First-principles data

amorphous In-Ga-Zn oxide (In:Ga:Zn = 5:1:3), O atom (bonded to 1 In and 2 Zn; 3.88 Å from the defect) at interstitial H (charge -1; as a hydroxyl; nearest metals Zn at 2.6 Å, Zn at 2.6 Å, In at 2.6 Å, In at 2.6 Å and Ga at 2.7 Å)
functional: DFT-r2SCAN
remark: such values missed their lab check; a learned potential made the glass; metals trap two of the electrons, and in HSE06 such forms are almost never as stable as charge +1; includes a lasting rearrangement of the glass
nuclear quadrupole coupling constant C_Q of ¹⁷O: 4.48 MHz
electric field gradient asymmetry parameter: 0.47

initially bare Rh(111), after adsorbing 1.3 O per nm², reaction 1/2 O2(g) → O(surface), 0.75 nm² cell
functional: rev-vdW-DF2//r2SCAN+rVV10
remark: r2SCAN+rVV10 missed its lab check; its electronic state is in doubt; r2SCAN+rVV10's magnetism here may be an artefact
average reaction energy from zero to this coverage: -2.21 eV

wurtzite ZnO with 8.33% Cd on the cation sublattice, (0001) epitaxial film, -1% biaxial strain, alloy modeled by one Zn₄₄Cd₄O₄₈ SQS
functional: r2SCAN+rVV10
remark: not checked against measurements
thickness-mode electromechanical coupling coefficient kt²: 7.3 %

bilayer of MoSiGeN4 (N-Si-N-Mo-N-Ge-N from the bottom) on MoSi2N4 in AbBcBbA BaAcAaB stacking, stacking order: bottom → top, anions: uppercase, in-plane lattices: strained to match
functional: HSE06 on r2SCAN+rVV10 geometries
remark: not checked against measurements
zone-center VBM energy with the top-side vacuum level set to zero: -6.293 eV
projected weight of the highest-energy valence band state on layer 1 from the bottom: 25 %
projected weight of the highest-energy valence band state on layer 2 from the bottom: 75 %
conduction band minimum at K relative to the top vacuum level: -4.210 eV
wavefunction weight on layer 1 from the bottom at the conduction band edge Ec: 0.00 %
wavefunction weight on layer 2 from the bottom at the conduction band edge Ec: 100 %

4H-SiC(11̄00)/SiO₂ interface structure, O atom (bonded to 2 Si at 1.63 to 1.64 Å with an angle of 157°; 2.2 Å from the defect's centre; 3.5 Å into the amorphous SiO2 from the interface) at an O vacancy (charge 0; 2.6 Å into the amorphous SiO2 from the interface) in a stack
functional: r2SCAN ΔSCF on HSE06 geometries
remark: atoms' shifts narrowly missed their lab check; one small model of the interface
ΔBE(O 1s) vs. the interior mean of defect-free amorphous SiO₂: -0.26 eV

diffusion of Re along the Σ11 (113)[11̄0] symmetric tilt GB in fcc Ir
functional: DFT-PBEsol
remark: the same calculation in r2SCAN missed its lab check
ΔE_sub of Re relative to the most stable Re state there: 0.00 eV
relative energy of the substitutional Re–vacancy pair on Ir sites, referenced to the most stable Re state there: 1.68 eV

amorphous indium gallium zinc oxide with an atomic ratio of In:Ga:Zn = 4:1:1, In atom (neighbours O at 2.08, 2.08, 2.12, 2.13 and 2.34 Å; nearest metal In at 2.94 Å; 2.32 Å from the defect) at an O vacancy (charge +2; the missing O was bonded to 3 In; nearest metals In at 2.3 Å, In at 2.4 Å, In at 2.8 Å, In at 3.6 Å and In at 3.6 Å)
functional: HSE06 on r2SCAN geometries
remark: such values missed their lab check, which had only other elements; a learned potential made the glass; includes a lasting rearrangement of the glass
¹¹⁵In NMR quadrupolar coupling parameter C_Q: 295 MHz
electric field gradient asymmetry parameter: 0.06

hydrolytic Si–C scission aided by NH₃(aq) in the Si(OH)F₂-CH₃ cluster representing a low-k SiCOH dielectric, with 3 extra explicit water molecules and 1 M etchant, via an associative route
functional: r2SCAN-D4/SMD//B3LYP-D4
remark: this method missed its lab check; the change with temperature is unreliable
log10 of the pseudo-first-order Eyring rate constant per bond in s⁻¹ at 80 °C and 1 mol/L etchant: -7.8

aluminum nitride, Ca–vacancy complex (Ca_Al–Va_N), charge -1, spin 1/2, about C1 symmetry, nucleus: Al with 4 N at 1.89 to 1.91 Å, 3.02 Å from the atom with the most spin
functional: r2SCAN on HSE06 geometries
quadrupole coupling constant CQ(²⁷Al): 1.71 MHz
atomic spin population (Voronoi partitioning): 0.008 electrons

baddeleyite (zirconia), Mo atom occupying a Zr lattice site (Mo_Zr), charge 0, spin 1, about C1 symmetry, nucleus: Zr with 7 O at 2.06 to 2.26 Å, 3.45 Å from the atom with the most spin
functional: DFT-HSE06
remark: hardly checked against measurements for such a metal; the isotropic part lacks core polarization
⁹¹Zr anisotropic hyperfine coupling constant b (A∥ = a + 2b): -0.39 MHz

product complex of the gas-phase protolysis Rh(EtCp)(chd) + N2H4 → Rh(NH2NH)(chd) + EtCpH, singlet; EtCpH: 1-ethylcyclopentadiene, chd: 1,3-cyclohexadiene
functional: ωB97X-D3(BJ)
r_H–C (bond formed during the reaction): 1.10 angstrom
H-C Mayer bond order (bond formed by the reaction): 0.89

face-centred cubic Cu(111) / O / face-centred cubic Cu(111) stack with O at 28.6 × 10¹⁴ cm⁻², bottom to top, close-packed rows parallel, leads twinned
functional: DFT-PBEsol
remark: the same calculation in r2SCAN missed its lab check; an idealized interface; the parted faces rebuild; a lower structure may exist
W_sep at the weakest cut: 1.03 J/m^2